{"formula": "C₆H₃KN₈O₉", "sg": "P1̄, no. 2", "xc": "HSE", "calculated VBM–CBM gap [eV]": 3.1}
{"formula": "Ca₂NiCu", "sg": "R3m, no. 160", "xc": "r²SCAN+rVV10", "dip position in the reflection spectrum [nm]": 580, "reflectance at the dip [%]": 47}
{"formula": "LiTlY₂S₄", "sg": "Cmcm, no. 63", "xc": "r²SCAN shifted to the HSE06 gap", "calculated onset–gap separation (E_onset − E_gap) [eV]": 0.39, "optical absorption edge at 10 μm⁻¹ (direct transitions only) [eV]": 3.84, "α at 589 nm (direct transitions only) [per μm]": 0.00, "ideal PCE at 0.5 μm absorber thickness (direct transitions only) [%]": 6.7}
{"formula": "Pb₂Ti₃O₈", "sg": "C2/m, no. 12", "xc": "r²SCAN+rVV10", "shear modulus [GPa]": 40.8, "elastic modulus (E) [GPa]": 107, "Poisson's ratio": 0.31, "crystallographic density Dx [g/cm3]": 6.43, "hydrostatic bulk modulus [GPa]": 82.3, "universal elastic anisotropy index": 1.7}
{"formula": "Ca₆N₃IBr₂", "sg": "P3̄m1, no. 164", "xc": "r²SCAN shifted to the HSE06 gap", "optical absorption edge at 1 μm⁻¹ (direct transitions only) [eV]": 3.56, "calculated onset–gap separation (E_onset − E_gap) [eV]": 0.16, "optical absorption edge at 10 μm⁻¹ (direct transitions only) [eV]": 3.97, "α at 589 nm (direct transitions only) [per μm]": 0.00, "ideal PCE at 0.5 μm absorber thickness (direct transitions only) [%]": 1.0}
{"formula": "Hf6MnSb2", "sg": "P-62m", "xc": "r²SCAN", "magnitude of CQ(Sb) [MHz]": 7.56, "highest-frequency Sb NQR line [MHz]": 2.23}
{"formula": "NiAuAl", "sg": "I4mm", "xc": "r²SCAN", "mean Ni Bader volume [Å^3]": 14.8, "mean Au Bader volume [Å^3]": 20.7, "mean Al Bader volume [Å^3]": 5.7}
{"formula": "Ga₅P₃Te₂S", "sg": "Pmm2, no. 25", "xc": "r²SCAN", "single-crystal elastic constant C44 [GPa]": 40.2, "single-crystal elastic constant C55 [GPa]": 48.1, "single-crystal elastic constant C66 [GPa]": 19.5}
{"formula": "NaTl₃Cr₂O₈", "sg": "P3̄m1, no. 164", "xc": "r²SCAN", "ΔEf [eV atom⁻¹]": -1.7}
{"formula": "Sc₂MnGeSi", "sg": "C2/m, no. 12", "xc": "r²SCAN", "logarithmic volume derivative of the magnetic moment": 1.04, "hydrostatic bulk modulus [GPa]": 97.3}
{"formula": "KLi₂ScCl₆", "sg": "R3, no. 146", "xc": "r²SCAN", "mean K Bader volume [Å^3]": 20.5, "mean Li Bader volume [Å^3]": 3.9, "mean Sc Bader volume [Å^3]": 9.8, "mean Cl Bader volume [Å^3]": 32.9}
{"formula": "Sr₂Cu₂AsP", "sg": "P6̄m2, no. 187", "xc": "HSE", "calculated VBM–CBM gap [eV]": 0.4}
{"formula": "Y₅Pd₂Al", "sg": "I4/mcm, no. 140", "xc": "r²SCAN", "magnitude of CQ(Al) [MHz]": 1.63, "highest-frequency Al NQR line [MHz]": 0.489}
{"formula": "ZrCu₃", "sg": "Pmmn, no. 59", "xc": "r²SCAN", "per-atom electron population of the occupied Zr(4d) states": 3.4, "centroid of the occupied Zr 4d PDOS (EF = 0) [eV]": -2.50, "per-atom electron population of the occupied Cu(3d) states": 9.7, "centroid of the occupied Cu 3d PDOS (EF = 0) [eV]": -3.31}
{"formula": "La2Au6Ga", "sg": "P-3m1", "xc": "r²SCAN", "single-crystal elastic constant C11 [GPa]": 116, "single-crystal elastic constant C12 [GPa]": 77.0, "single-crystal elastic constant C13 [GPa]": 92.0, "single-crystal elastic constant C33 [GPa]": 142, "single-crystal elastic constant C44 [GPa]": 29.8, "single-crystal elastic constant C14 [GPa]": 10.0}
{"formula": "BaCo₂Si₂", "sg": "I4/mmm, no. 139", "xc": "r²SCAN", "shear modulus [GPa]": 53.4, "elastic modulus (E) [GPa]": 130, "Poisson's ratio": 0.22, "crystallographic density Dx [g/cm3]": 5.54, "hydrostatic bulk modulus [GPa]": 73.7, "universal elastic anisotropy index": 0.68}
{"formula": "tau-boride Ti₃Ni₂₀B₆", "xc": "r²SCAN", "Ni–B nearest-neighbor distance [Å]": 2.05, "Ti–Ni nearest-neighbor distance [Å]": 2.40}
{"formula": "NiAsTe₄", "sg": "P2/m, no. 10", "xc": "r²SCAN+rVV10", "remark": "metallic, and in good metals electrons carry most of the heat", "K/G": 2.92, "longitudinal wave velocity [km s⁻¹]": 2.83, "vt [km s⁻¹]": 1.37, "average sound velocity [km s⁻¹]": 1.54, "ΘD [K]": 155, "κ_min [W/m-K]": 0.35}
{"formula": "Ag₄Zn₂Ga₅", "sg": "C2/m, no. 12", "xc": "r²SCAN", "calculated VBM–CBM gap [eV]": 0.0}
{"formula": "Zr₂V₄Al₃N₃", "sg": "C2/c, no. 15", "xc": "r²SCAN", "cell volume per atom [Å³/atom]": 13}
{"formula": "SrCo₄Al₈", "sg": "I4/mmm, no. 139", "xc": "r²SCAN", "logarithmic volume derivative of the magnetic moment": 1.85, "hydrostatic bulk modulus [GPa]": 114}
{"formula": "Fe₂Pt₅", "sg": "C2/c, no. 15", "xc": "r²SCAN", "average Fe Bader charge [e]": 0.95, "average Pt Bader charge [e]": -0.38}
{"formula": "Y6CO2N3", "sg": "C2/m", "xc": "r²SCAN", "per-atom electron population of the occupied N(2p) states": 4.2, "centroid of the occupied N 2p PDOS (EF = 0) [eV]": -3.57}
{"formula": "VCuAu", "sg": "P4/nmm, no. 129", "xc": "r²SCAN", "cell volume per atom [Å³/atom]": 14}